First-principles data

compound	system	theory	result
clean W(110)	(cyclopentadienyl)tris(dimethylamido)hafnium adsorbed on a full inhibitor layer of butylphosphonic acid (bound by BuPO3H2 → PC4H10O3* + ½ H2; 5.4 per nm²), slab cell with a surface area of 1.48 nm²	r²SCAN+rVV10	shortest distance from the molecule's H to an inhibitor's H 2.18 Å; height of the precursor's Hf above the undisturbed layer's top heavy atom 3.0 Å; net Bader charge of the adsorbed molecule 0.01 e
bare TiN(100) slab	bis(ethylcyclopentadienyl)ruthenium adsorbed on a full inhibitor layer of butyltrihydroxysilane (bound by Si(nBu)(OH)3 → SiC4H11O3* + ½ H2; 5.6 per nm²), less one molecule per cell,, slab cell with a surface area of 1.78 nm²	r²SCAN+rVV10	shortest distance from the molecule's H to an inhibitor's H 2.13 Å; height of the precursor's Ru above the undisturbed layer's top heavy atom 2.6 Å; net Bader charge of the adsorbed molecule 0.01 e